Computed values

When Ga1 In1 S1 Te1 (Pmn2_1) is calculated with revPBE+D3(BJ), the mean electron effective mass is 0.25 electron masses. When Al1 Cu2 In1 O4 (Imm2) is calculated with LDA+U, the mean electron effective mass is 0.44 electron masses. When ordered Cd0.25Zn0.75S (P3m1) is calculated with revPBE+D3(BJ), the mean electron effective mass is 0.17 electron masses. When Hf2ZrTiO8 (R3m) is calculated with DFT (r2SCAN), the mean electron effective mass is 2.77 electron masses.